We ran r²SCAN ΔSCF on r²SCAN+rVV10 geometries on a C atom (in C5MoO5; bonded to O and Mo) of reacted Mo(CO)6 (split into C5MoO5 (on Cu) and CO (on Cu)) on uncovered (100) face of copper (adsorbed at a surface density of 0.99 × 10¹⁴ per cm²) (remark: not checked against measurements; other products may be lower) and found that its initial-state part of the C 1s shift (relative to C bonded to O and Mo in gaseous hexacarbonylmolybdenum, after adding the adsorbate-free surface's work function) is -0.17 eV.